Task: estimate the r2SCAN+rVV10 result for the (0001) hexagonal KNbSe₂ surface [No. 194] (remark: may be polar).
Answer: surface energy 1.12 J m-2

Task: estimate the r2SCAN result for the (100) monoclinic Zn₈Sc₃Ti₁₀Ta₃O₄₀ surface [No. 6].
Answer: surface energy 0.88 J m-2

Task: estimate the r2SCAN result for the (011̄2) trigonal MgCrO₄ surface [No. 152] (spin-paired calculation).
Answer: surface energy 0.41 J m-2

Task: estimate the r2SCAN+U+rVV10 result for the (201̄) monoclinic Na₂Cu(SO₄)₂ surface [No. 12].
Answer: surface energy 0.36 J m-2